First-principles data

Calculations on the TlInF₃ (100) surface (I4/mmm) (thickness t = 8.6 Å) with DFT-HSE06 yield an ionization energy of 6.1 eV.
With HISS, we obtain for Ge at the Al position (Ge_Al) in Nb₄AlC₂ (Cmcm) (1 out of 4) a density of states within about 0.4 eV of the Fermi level of 0.304 states/eV per atom.
Calculations on Mo substituting for W in WAl5 (C2/c) (1 in 6) with DFT-r2SCAN yield a density of states within about 0.4 eV of the Fermi level of 0.251 states/eV per atom.
With DFT-PBEsol, we obtain for Hf at the Sc position (Hf_Sc) in MgScCrS₄ (Imma) (1 out of 4) (remark: doubtful: the moment doesn't fit the electron count, so bands are partly filled on this k-mesh) a net spin moment of the cell of 12.55 μB and a largest spin moment on one atom of 2.854 μB.